* 2H-WSe₂, pair made of hydrogen at an interstitial site and selenium-site chlorine, 2H polytype, at the measured lattice, charge 0, Cs symmetry, local vibrational mode: the 3rd highest of 3, a bend or wag of H across its bonds to W and Cl: PBEsol harmonic wavenumber 605 cm-1
* 2H-MoS₂ in P6₃/mmc, No. 194, pair made of sulfur-site selenium and sulfur-site nitrogen, 2H polytype, at the measured lattice, charge 0, C1 symmetry, local vibrational mode: the 2nd highest of 4: RPBE harmonic wavenumber 550 cm-1
* alpha-GaN, pair made of gallium-site silicon and gallium-site iron, charge 0, C1 symmetry, local vibrational mode: the 7th highest of 8, in a phonon gap: r2SCAN (remark: its lab check passed, but had no case like this) harmonic wavenumber 396 cm-1, harmonic wavenumber (³⁰Si in place of ²⁸Si at the defect's Si) 391 cm-1
* SiO₂(101) (α-cristobalite, 4.9 single silanols/nm²), band of the Si-O stretch of OH bonded to Si (mixed with the motion of the slab's own bonds; the higher in wavenumber of 2 such; 2 modes per cell) at the reacting site before the step O-HfCl3* + MeNH2 → O-HfCl2(NHMe)* + HCl (earlier: HfCl4 binds at O-H and loses Cl as HCl), A_cell = 1.6 nm²: r²SCAN+rVV10 (remark: such values missed their lab check in r2SCAN+rVV10) harmonic wavenumber (intensity-weighted mean) 983 cm-1, harmonic wavenumber with D in place of H 959 cm-1
* OH-terminated amorphous HfO₂ (6.7 OH nm⁻²), band of the bend of OH bonded to two Hf (the 2nd highest in wavenumber of 3 such; one mode per cell) at the reacting site before the step O-H* + SiMe3(NMe2) → O-SiMe3* + HNMe2, A_cell = 1.2 nm²: PBEsol (remark: such values missed their lab check in r2SCAN+rVV10; one small patch, and a learned potential made the glass) harmonic wavenumber 747 cm-1
* Si(111) slab with a single H atom adsorbed on every top-layer atom, band of the antisymmetric Si-C stretch of CH3 bonded to Si (mixed with the rock of CH3 bonded to Si; 2 modes per cell) at the reacting site after the step Si-H* + SiMe3(NMe2) → Si-SiMe3* + HNMe2, A_cell = 1.2 nm²: PBEsol (remark: the product may have lower forms) harmonic wavenumber (intensity-weighted mean) 669 cm-1
* diamond(111), with one H on each top C atom, band of the antisymmetric C-H stretch of CH3 bonded to N (the lower in wavenumber of 2 such; 6 modes per cell) at the reacting site after the step C-H* + Hf(NMe2)4 → C-Hf(NMe2)3* + HNMe2, 0.9 nm² cell: r²SCAN+rVV10 (remark: the product may have lower forms) harmonic wavenumber (intensity-weighted mean) 2966 cm-1, anharmonic wavenumber (Morse estimate) 2836 cm-1, harmonic wavenumber with D in place of H 2195 cm-1
* amorphous InGaZnO4 with 6.9 OH per nm², band of the bend of OH bonded to Ga (the higher in wavenumber of 2 such; one mode per cell) at the reacting site before the step O-H* + Si(OEt)4 → O-Si(OEt)3* + EtOH, 1.2 nm² cell: rev-vdW-DF2 (remark: such values missed their lab check in r2SCAN+rVV10; one small patch, and a learned potential made the glass) harmonic wavenumber 872 cm-1